Computed values

- MgAu5Zn6 [Immm]: DFT-r2SCAN ω$_p$ 6.97 eV, RMS Fermi velocity 11.4 ×10⁵ m/s, product of electrical resistivity ρ and carrier mean free path λ 12.2 ×10⁻¹⁶ Ω m², minimum plasma frequency 6.86 eV, maximum plasma frequency 7.11 eV, product of bulk resistivity and mean free path (ρ$_{0λ}$) along the optimal axis 11.8 ×10⁻¹⁶ Ω m²